Calculated properties

Mn2IrCo2PdGa2 (space group Pmmm, no. 47) was studied in r2SCAN meta-GGA, where its volume equals 13.1 Å³ per atom.

Sr3TiPbO7 (space group I4mm, no. 107) was studied in r2SCAN+rVV10, where its volume equals 14.2 Å³ per atom.

Within TM, WCo2Cu (space group I4/mmm, no. 139) is found to have a calculated band gap of 0.00 eV.

Within r2SCAN meta-GGA, TiCr2Co9 (space group P4/mmm, no. 123) is found to have a density of states within about 0.4 eV of the Fermi level of 1.036 states/eV per atom, a shear modulus (Hill average) of 166.0 GPa, a Young's modulus (Hill average) of 413.9 GPa, an elastic constant C11 of 431.8 GPa, an elastic constant C12 of 192.9 GPa and an elastic constant C13 of 193.8 GPa.

CrMn2Co (space group Fm-3m, no. 225) was studied in r2SCAN meta-GGA (remark: doubtful: the run may have ended in a false, metastable or unconverged electronic or spin state), where its bulk modulus equals 154 GPa.

Within DFT (PBEsol), ScTiN (space group P-6m2, no. 187) (under 10 GPa) (remark: doubtful: the average over energy may be far from the value at the Fermi level itself, and can even change the other way) is found to have a density of states within about 0.2 eV of the Fermi level of 0.424 states/eV per atom.

C9H5N (space group P-1) (at 0.5 GPa) was studied in r2SCAN+D3(BJ) (remark: without LO-TO splitting), where its highest zone-center phonon equals 3217 cm⁻¹.

BeZrIrAl (space group P-43m) was studied in r2SCAN-L (remark: doubtful: it includes the strain energy of another functional's geometry), where its formation energy equals -0.50 eV per atom.

Within DFT (PBEsol), CsKCa2Sb2 (space group P4mm) is found to have a lowest optical phonon at the zone centre (negative if imaginary) of 46.25 cm⁻¹, a mean electronic relative permittivity of 6.385, an onset of strong absorption (10 per μm) of 1.991 eV, a reflectance at 589 nm of 34.35 %, a refractive index at 589 nm of 3.714 and an extinction coefficient at 589 nm of 0.638.

Within HSE06 hybrid DFT, RbKBi2P2O (space group I4mm) is found to have a calculated band gap of 0.00 eV.

Within PBEsol+DMFT, NaRuBiSbO6 (space group R3, no. 146) (biaxial ε_∥ = +2.4%, (0001) plane) is found to have a largest lasting moment of a d shell in the paramagnet of 0.918 μB and a largest instantaneous moment of a d shell of 1.398 μB.

Within DFT-LDA, Ba2SrHf3O9 (space group P4/mmm) is found to have a calculated band gap of 3.55 eV.

Cu2AlBS4 (space group Aem2) was studied in DFT (PBEsol), where its median energy of the optical transitions equals 5.025 eV and its energy relative to the I-4 order equals 42.76 meV/atom.

Within WC, Cu7Sn (space group Fm-3m, no. 225) is found to have a calculated band gap of 0.00 eV.

TlSe-type InGaSe2 (space group I4/mcm) (+2.4% uniaxial strain along [110], other dimensions held) was studied in r2SCAN meta-GGA, where its energy relative to the unstrained cell equals 1.948 meV/atom and its uniaxial stress, positive in tension equals 0.971 GPa.

Pb2BO3Br (space group P321, no. 150) was studied in r2SCAN meta-GGA, where its formation energy equals -1.84 eV per atom.

NaHCl2 (space group Pnnm, no. 58) (under uniaxial strain of +4.5% in the [010] direction) was studied in SCAN, where its calculated smallest direct gap equals 6.147 eV.

Within EAM (force field), Co2PtPd (space group P4/mmm, no. 123) is found to have an elastic constant C44 of 96.69 GPa, a Poisson's ratio (Hill average) of 0.358, a longitudinal speed of sound in a polycrystal of 4.699 km/s, a transverse speed of sound in a polycrystal of 2.209 km/s and an elastic Debye temperature of 314.8 K.

double perovskite Ca2CoTeO6 (spin-polarized, FM) was studied in B3LYP, where its calculated band gap equals 3.75 eV.

SnAg3Au3In5 (space group P3m1, no. 156) was studied in WC, where its calculated band gap equals 0.00 eV.

Within r2SCAN meta-GGA, Nb2TaVGe4Sb4 (space group I4mm, no. 107) is found to have a lattice constant a of 5.250 Å, a lattice constant c of 16.28 Å, a density of 8.847 g/cm³ and a mean distance to the nearest neighbour of 2.729 Å.

Within r2SCAN+rVV10, MoZn4Cd2 (space group I4/mmm, no. 139) is found to have a volume of 17.5 Å³ per atom.

Within vdW-DF2, Sr2Y2O5 (space group P4/mmm, no. 123) is found to have a calculated smallest direct gap of 2.561 eV.

Within r2SCAN meta-GGA, Hf3ZrPd4Ge4 (space group Cm) (-1% uniaxial strain along [100]) is found to have a longest distance from Hf to its first shell of neighbours of 3.303 Å and a mean transverse strain of 0.250 %.

Within r2SCAN meta-GGA, LiNdSe2 (space group R-3m) is found to have a lowest optical phonon at the zone centre (negative if imaginary) of 117.8 cm⁻¹.

Within DFT (PBEsol), RbIF (space group I4/mmm, no. 139) is found to have an elastic constant C33 of 68.56 GPa and an elastic constant C44 of 1.66 GPa.

Within PET-OMat-S (machine-learned potential), Hf4Co2NiPt (space group Pmm2) is found to have a lowest optical phonon at the zone centre (negative if imaginary) of 27.47 cm⁻¹.

Ti3W3CN5 (space group P3m1, no. 156) was studied in HSE06 hybrid DFT (remark: doubtful: it includes the strain energy of another functional's geometry), where its formation energy equals -0.77 eV per atom.

Within DFT-LDA, GaSb (space group I-4m2) (remark: doubtful: it includes the strain energy of another functional's geometry) is found to have an energy relative to the wurtzite structure of 135.1 meV/atom.

C5FeO5 (space group C2/c, no. 15) (biaxial ε_∥ = -1.2%, (100) plane) was studied in r2SCAN+D3(BJ), where its electron effective mass equals 3.76 electron masses.

RuSi (ruthenium monosilicide) (space group P2_1/c, no. 14) was studied in SOGGA, where its volume equals 12.6 Å³ per atom.

Ba6SnO8 (space group Fm-3m, no. 225) (biaxial ε_∥ = -3%, (001) plane) was studied in DFT (PBEsol), where its calculated smallest direct gap equals 1.384 eV.